Calculated properties

When an O vacancy near the interface of orthorhombic HfO2(100) on amorphous SiO2 (3.0 Å into the orthorhombic HfO2 from interface 1, total charge 0, reaction: among the atoms of the O vacancy + H2, a step that breaks Hf-H and forms Hf-H and Hf-H) is calculated with r2SCAN (remark: one path at one site in one model; the start was held apart, and is no minimum; not checked against measurements), the energy of the initial state relative to the neutral site alone and H2 in the gas is -0.54 eV.